DFT results

formula  space group  case  theory  heat of formation [eV per atom]
Cs2MnGaO4(OH)4  P1, no. 1  treated as non-magnetic  r2SCAN+rVV10  -1.53
CoNiSi4  R-3m, no. 166  -  r2SCAN  -0.42
Na2GaBO4  P-1, no. 2  -  r2SCAN  -2.19
SbOF  P21/m, no. 11  -  r2SCAN+rVV10  -1.92